First-principles data

* AlN(0001), with three F for every four top Al atoms, after replacing 2.0 N per nm² by 3 F each, reaction N(surface) + 3/2 F2(g) → 3 F(surface) + 1/2 N2(g), 1.00 nm² cell: r2SCAN+rVV10 (remark: not checked against measurements; a rebuilt layer, which a real surface needn't reach; the polar slab has an unscreened field) mean reaction energy (from zero up to this coverage) -12.15 eV
* initially bare (110) surface of rutile GeO₂ after exchanging 2.8 oxygen atoms per square nanometer for 2 chlorine atoms apiece, surface unit cell of 1.07 nm²: HSE06//r2SCAN+rVV10 (remark: sensitive to the slab's thickness) highest occupied level of the slab's upper half (relative to vacuum) -8.71 eV, lowest unoccupied level of the slab's upper half (relative to vacuum) -4.88 eV
* substitutional Cl at the O site in a-InGaZnO with In:Ga:Zn = 3:2:1: r²SCAN (remark: a learned potential made the glass; not checked against measurements; a lower hop is often missed; one hop doesn't show how mobile it is; the sites that gave a value needn't be typical) standard deviation over sites of the lowest single-hop barrier (charge +1, Cl moves to another place) 1.13 eV
* bare wurtzite ZnO(101̄0) surface, surface Zn atom (bonded to 3 O, and to C of the adsorbate; 0.3 Å above the adsorbate-free surface's top heavy atom) beside the adsorbed product of the step GaMe3 → GaMe2* + Me*, adsorption density 0.75 nm⁻²: r2SCAN on r2SCAN+rVV10 geometries (remark: the product may have lower forms) Bader charge of Zn (ground state) 1.08 e, Bader charge of Zn (with the core hole, counting its charge) 1.66 e
* 2×1-reconstructed Si(001) with all other surface sites terminated by H, reaction Ga(CH3)2* + H* → GaCH3* + CH4(g) (elimination from an adsorbed fragment; the group's CH3 leaves with the other site's H) at the two atoms of one dimer (Ge-Ga(CH3)2 and Ge-H), 2.36 nm² surface cell: HSE06-D3(BJ)//r2SCAN+rVV10 with a ωB97M-V cluster correction (remark: not checked against measurements) activation barrier 2.11 eV, reverse barrier (from the adsorbed products) 1.43 eV
* zinc-blende InP, P_In center, charge +1, spin 1/2, about C3v symmetry, nucleus: P with 1 P at 2.28 Å and 3 In at 2.62 to 2.66 Å, 3.98 Å from the atom with the most spin, mean of 3 alike: PBEsol on HSE06 geometries (remark: its structure isn't quite that of the measured centre; the isotropic part lacks core polarization; in a test radical the isotropic part was over 25% off the all-electron value) isotropic ³¹P hyperfine coupling a 107 MHz, axial ³¹P hyperfine coupling b (A∥ = a + 2b) 19.7 MHz
* rocksalt-structured SrO/BaO superlattice with (111) interfaces, alternating 3 and 1 cation layers, zero stress, space group R3̄m, pseudocubic axes with a ≤ b ≤ c: PBEsol on r2SCAN+rVV10 geometries (remark: this method missed its lab check) optical permittivity along a 4.01, optical permittivity along b 4.01, optical permittivity along c 4.01
* adsorbate-free Cu(111) surface, ordered monolayer of the alcohol C10H5F17O (R-OH → RO* + ½ H2, R = 1H,1H,2H,2H-perfluorodecyl), grafting density 2.6 molecules/nm², 1 per simulation cell: optB88-vdW on rev-vdW-DF2 geometries (remark: this kind of calculation missed its lab check; such changes were mostly too negative; noisy by about 0.05 eV) change in work function on coating 0.19 eV